Crystal	Symmetry	Case	Method	Remark	Result	experiment
S	C2221, No. 20	+0.75% (001) biaxial strain	HSE06+D3	-	a 5.463 angstrom; length of lattice vector b 8.574 angstrom; c 4.841 angstrom; density 1.878 g/cm³; ⟨dNN⟩ 2.005 angstrom; minimum first-shell distance around S 2.005 angstrom	unstrained S (Fddd): density = 2.05 g/cm³ (298 K, average of listed range)
PNO2Br6	C2/m, No. 12	-	HSE06+D3(BJ)	-	calculated minimum direct band gap 1.574 eV	-
Ti3Fe	Immm, No. 71	-	LDA	-	DOS within ~0.2 eV of EF 1.127 states/eV per atom; average Fermi velocity 2.296 10⁵ m/s	-
CuIrGeS4	Imma, No. 74	-	PET-OMat-S (machine-learned potential)	without LO-TO splitting	maximum zone-center phonon frequency (no LO-TO splitting) 397 cm⁻¹	-
CsRbK2I4	P2/m, No. 10	-	r2SCAN+D3(BJ)-ATM	-	V/N 48.3 Å^3/atom	-
Ba2CuTeO6	I4/mmm, No. 139	-	PBEsol	without LO-TO splitting	maximum zone-center phonon frequency (no LO-TO splitting) 619 cm⁻¹	-
In5GaAs2Sb4	C2, No. 5	+1.5% (001) biaxial strain	SOGGA	-	ΔE vs. the undeformed cell 3.350 meV atom⁻¹; average in-plane stress (σxx + σyy)/2 (tensile > 0) 1.168 GPa	-
InB4PSb2As2	P1, No. 1	-	r²SCAN	-	static εr 13.2	-